Simulation summary

## amorphous InGaZnO4 of low density (5.53 g/cm³), O atom (bonded to 3 In and 1 Zn; 3.03 Å from the defect) at an O vacancy (charge +2; the missing O was bonded to 3 In and 1 Ga; nearest metals Ga at 2.1 Å, In at 2.4 Å, In at 2.4 Å, In at 2.6 Å and In at 3.1 Å)
DFT-r2SCAN results
remark: such values missed their lab check; a learned potential made the glass; the sign means little, as η is near 1
oxygen-17 quadrupolar coupling C_Q: 1.68 MHz
EFG asymmetry parameter η: 0.91

## amorphous mixed oxide of indium, gallium and zinc in the atomic proportions 3:1:2, O atom (bonded to 2 In and 1 Ga; 3.18 Å from the defect) at interstitial H (charge +1; as a hydroxyl; nearest metals Zn at 2.5 Å, In at 2.7 Å, Ga at 2.8 Å, Ga at 3.0 Å and In at 3.1 Å)
HSE06 on r2SCAN geometries results
remark: such values missed their lab check; a learned potential made the glass; the structure isn't a minimum in HSE06
oxygen-17 quadrupolar coupling C_Q: 6.14 MHz

## amorphous In-Ga-O with In:Ga = 1:1, O atom (bonded to 1 In and 2 Ga; 3.04 Å from the defect) at an O vacancy (charge 0; the missing O was bonded to 1 In and 2 Ga; nearest metals Ga at 1.6 Å, In at 1.6 Å, Ga at 2.7 Å, Ga at 3.0 Å and In at 3.2 Å)
LAK on r2SCAN geometries results
remark: such values missed their lab check; a learned potential made the glass; the sign means little, as η is near 1
oxygen-17 quadrupolar coupling C_Q: 3.28 MHz

## amorphous In-Zn-O with In:Zn = 1:1, O atom (bonded to 4 In; 3.98 Å from the defect) at an O vacancy (charge +2; the missing O was bonded to 3 In; nearest metals In at 1.9 Å, In at 2.1 Å, In at 2.6 Å, Zn at 2.9 Å and Zn at 3.3 Å)
DFT-r2SCAN results
remark: such values missed their lab check; a learned potential made the glass
oxygen-17 quadrupolar coupling C_Q: 1.53 MHz
EFG asymmetry parameter η: 0.64

## amorphous In-Ga-Zn oxide (In:Ga:Zn = 10:1:1), O atom (bonded to 4 In at 2.11 to 2.30 Å), defect-free, quenched sample 4
r2SCAN with semicore states results
remark: such values missed their lab check; a learned potential made the glass
oxygen-17 quadrupolar coupling C_Q: -2.23 MHz

## amorphous mixed oxide of indium, gallium and zinc in the atomic proportions 1:1:2, O atom (bonded to 1 Ga and 3 Zn at 1.87 to 2.23 Å), defect-free, quenched sample 1
r2SCAN with semicore states results
remark: such values missed their lab check; a learned potential made the glass
oxygen-17 quadrupolar coupling C_Q: -3.12 MHz

## amorphous In-Zn-O with In:Zn = 1:5, O atom (bonded to 2 In and 2 Zn at 1.97 to 2.23 Å), defect-free, quenched sample 1
r2SCAN with semicore states results
remark: such values missed their lab check; a learned potential made the glass
oxygen-17 quadrupolar coupling C_Q: -1.65 MHz

## amorphous mixed oxide of indium, gallium and zinc in the atomic proportions 4:2:3, O atom (bonded to 3 In and 1 Zn; 3.45 Å from the defect) at interstitial H (charge -1; as a hydroxyl; nearest metals In at 2.6 Å, In at 2.8 Å, Zn at 2.8 Å, In at 2.9 Å and Zn at 3.0 Å)
HSE06 on r2SCAN geometries results
remark: such values missed their lab check; a learned potential made the glass; it may ionize in a larger cell; metals trap two of the electrons, and in HSE06 such forms are almost never as stable as charge +1
oxygen-17 quadrupolar coupling C_Q: -1.88 MHz

## amorphous mixed oxide of indium, gallium and zinc in the atomic proportions 3:1:1, O atom (bonded to 1 In, 1 Ga and 1 Zn at 1.84 to 2.20 Å), defect-free, quenched sample 3
HSE06 on r2SCAN geometries results
remark: such values missed their lab check; a learned potential made the glass
oxygen-17 quadrupolar coupling C_Q: -3.28 MHz

## amorphous In-Ga-Zn oxide (In:Ga:Zn = 1:3:2), O atom (bonded to 2 In and 1 Ga; 2.66 Å from the defect) at an O vacancy holding two H (charge +2; as one H on metal and a hydroxyl; the missing O was bonded to 2 Ga and 1 Zn; nearest metals Ga at 1.7 Å, Zn at 1.9 Å, Ga at 2.5 Å, Ga at 3.1 Å and In at 3.5 Å)
HSE06 on r2SCAN geometries results
remark: such values missed their lab check; a learned potential made the glass
oxygen-17 quadrupolar coupling C_Q: 4.82 MHz

## amorphous In-Ga-O with In:Ga = 3:1, O atom (bonded to 3 In and 1 Ga; 3.02 Å from the defect) at an O vacancy (charge 0; the missing O was bonded to 3 In and 1 Ga; nearest metals In at 1.9 Å, In at 2.2 Å, In at 2.5 Å, Ga at 3.1 Å and Ga at 3.5 Å)
LAK on r2SCAN geometries results
remark: such values missed their lab check; a learned potential made the glass; it may ionize in a larger cell; includes a lasting rearrangement of the glass
oxygen-17 quadrupolar coupling C_Q: -2.76 MHz

## amorphous In-Zn-O with In:Zn = 1:3, O atom (bonded to 1 In and 3 Zn; 3.39 Å from the defect) at an O vacancy holding one H (charge -1; as H on metal; the missing O was bonded to 1 In and 3 Zn; nearest metals Zn at 2.0 Å, Zn at 2.1 Å, Zn at 2.4 Å, In at 2.5 Å and Zn at 3.1 Å)
DFT-r2SCAN results
remark: such values missed their lab check; a learned potential made the glass; it may ionize in a larger cell; metals trap two of the electrons, and in HSE06 such forms are almost never as stable as charge +1; includes a lasting rearrangement of the glass
oxygen-17 quadrupolar coupling C_Q: 2.26 MHz
EFG asymmetry parameter η: 0.04